DFT results

When Dy9S8F11 (space group P63/mmc) is calculated with DFT-HSE06 (remark: 4f levels left out), the calculated band gap is 3.3 eV. We ran DFT-r2SCAN on the (001) surface of Ba5YO6 (space group C2/m) and found that its E_surf is 0.4 J/m². When YScO2 (space group R-3m) is calculated with DFT-r2SCAN, the density ρ is 4.12 g/cc, the decomposition energy ΔEd (compound minus competing phases) is 68 meV per atom and the E_coh is 6.62 eV/atom. We ran a photodiode's simulation (drift-diffusion, with G0W0's gap, HSE06's carriers and r2SCAN's spectrum) on Si11As4 (space group F-43m) (wavelength: 850, thickness: 600, diameter: 5, bias: 1.2, gap: G0W0, bands: hse06) and found that its QE at 850 nm is 56 % and its J_sat is 29375.8 A/cm². We ran DFT-r2SCAN on RaPo (space group Fm3̄m, cubic) (temperature: 300) and found that its lattice thermal conductivity along the c axis at 300 K (BTE, r2SCAN) is 5.05 W/m·K. When KAl₃SnP₄ (space group R3m, rhombohedral) (temperature: 300) is calculated with r2SCAN+rVV10, the κL along the highest-κ direction at 300 K (r2SCAN, BTE) is 16.74 W/m·K, the average LTC at 300 K excluding isotope scattering, from r2SCAN Boltzmann transport calculations is 12.30 W/m·K, the Γ_4ph/Γ_total of heat-carrying phonons at 300 K (r2SCAN, BTE) is 12.1 %, the MFP below which phonons contribute 50% of κ_lat at 300 K (r²SCAN, BTE) is 32.8 nm, the κph,a (300 K, r2SCAN BTE) is 16.74 W/m·K and the κL along b at 300 K (r2SCAN, phonon BTE) is 16.74 W/m·K. When SrCaPbSe₃ (space group I4mm, tetragonal) is calculated with r2SCAN+rVV10, the magnetic moment is 0.0 μ_B/atom. We ran DFT-r2SCAN on BeThO₃ (space group Pm3̄m, cubic) and found that its magnetic moment is 0.0 μ_B/atom. We ran DFT-r2SCAN on MgGeAsP (space group I2₁2₁2₁, orthorhombic) and found that its magnetic moment is 0.0 μ_B/atom. When NiPt7Si8 (space group Pm) is calculated with DFT-r2SCAN, the E_f is -0.7 eV/atom. When Nb₆SiSb (space group F4₁32, cubic) is calculated with DFT-r2SCAN, the shear modulus μ is 83 GPa and the Young's modulus is 216 GPa. We ran r2SCAN+rVV10 on NaAgGaAlO₄ (space group Pc, monoclinic) and found that its CB to CB+1 separation ΔE at the CBM k-point is 3.86 eV, its minimum VB1–VB2 splitting over states near the VBM is 0.01 eV, its lowest hole effective mass in any crystal direction is 0.99 mₑ, its maximum eigenvalue of the hole effective-mass tensor is 8.61 mₑ, its abs(Ev↑ − Ev↓) is 0.00 eV and its splitting between the top two valence bands at the VBM is 0.12 eV. When C14 Laves phase ScTc2 (space group P63/mmc) is calculated with DFT-r2SCAN, the mean atomic volume is 17 Å³/atom. We ran an index that was given by hand on HfTaCN (space group P4/mmm, tetragonal) (gap: HSE06, wavelength: 193, period: 100, width: 30, height: 150) (remark: with an index that was given by hand) and found that its wire grid polariser extinction ratio (ER) at 193 nm is 33.0 dB, its wire-grid pass-axis transmission (193 nm) is 25 %, its 193 nm refractive index (RI) of the film is 2.42 and its k (film, λ = 193 nm) is 1.58. We ran DFT-r2SCAN on the (0001) surface of Hf7Ge2N10 (space group P-3m1) and found that its vacuum work function is 4.8 eV. When the Bi₂GaO₅(001) surface (space group C2/c, monoclinic) is calculated with DFT-r2SCAN, the vacuum work function is 5.6 eV. We ran DFT-r2SCAN on LiCoCu₂ (space group P6̄m2, hexagonal) and found that its mean atomic volume is 12 Å³/atom. When KGeSb (space group R3m, rhombohedral) is calculated with DFT-HSE06, the calculated direct gap Eg^dir is 0.91 eV. We ran DFT-HSE06 on LuScTe₂Se₂ (space group C2/c, monoclinic) and found that its calculated direct gap Eg^dir is 1.13 eV. We ran r2SCAN+rVV10 on NaLiMgTe₂ (space group P3m1, trigonal) and found that its E_f is -1.1 eV/atom. When GeSiO₄ (space group I4̄, tetragonal) is calculated with DFT-HSE06, the mean atomic volume is 16 Å³/atom. We ran r2SCAN+rVV10 on the (111) surface of La3RuN5 (space group P4/ncc) and found that its E_surf is 1.2 J/m². When NbV₂Si (space group P4₂/mmc, tetragonal) is calculated with DFT-r2SCAN, the mean atomic volume is 14 Å³/atom. When HfNb₂C₃ (space group P4/nmm, tetragonal) (spin-orbit: if heavy) is calculated with Eliashberg theory (on r2SCAN's linear response, with PBEsol's spin-orbit correction), the r2SCAN superconducting coherence length in the clean limit, including any spin-orbit correction is 34 nm, the superconducting gap variation across the Fermi surface (r2SCAN, SOC-corrected where applicable) is 68 % and the electron–phonon coupling constant times mean square phonon energy (r2SCAN, including any spin–orbit correction) is 1261 meV².